LAK on r2SCAN geometries gives an O atom (bonded to 1 Ga and 3 Zn; to 2 Ga and 2 Zn without the defect; 2.49 Å from the defect) at an O vacancy holding one H (charge -1; as H on metal; the missing O was bonded to 2 Ga and 2 Zn; nearest metals Zn at 1.3 Å, Zn at 1.6 Å, Ga at 2.3 Å, In at 2.8 Å and Ga at 3.2 Å) in amorphous InGaZnO4 (cooled at 3 K/ps) (remark: such values missed their lab check; a learned potential made the glass; it may ionize in a larger cell; metals trap two of the electrons, and in HSE06 such forms are almost never as stable as charge +1) a quadrupole coupling C_Q of ¹⁷O of 3.22 MHz.
DFT (r2SCAN) predicts that an O atom (bonded to 1 In, 2 Ga and 1 Zn; to 1 In, 1 Ga and 1 Zn without the defect; 2.62 Å from the defect) at interstitial H (charge -1; as a hydroxyl; nearest metals Ga at 2.4 Å, Zn at 2.4 Å, Ga at 2.6 Å, In at 2.8 Å and Zn at 2.9 Å) in amorphous InGaZnO_x (In/Ga/Zn molar ratio 2/2/1) (remark: such values missed their lab check; a learned potential made the glass; it may ionize in a larger cell; metals trap two of the electrons, and in HSE06 such forms are almost never as stable as charge +1) has a quadrupole coupling C_Q of ¹⁷O of -3.09 MHz and a field-gradient asymmetry η of 0.34.